{"formula": "Pb3GeS3Se", "sg": "R3m", "case": "on the lattice of Pb3SnS3Se", "xc": "r²SCAN", "harmonic average of the effective mass of holes over crystal directions [m_0]": 0.201}
{"formula": "ZnTa2O6", "sg": "P42/mnm", "xc": "r²SCAN", "harmonic average of the effective mass of holes over crystal directions [m_0]": 1.881, "median optical transition energy E_med [eV]": 7.209}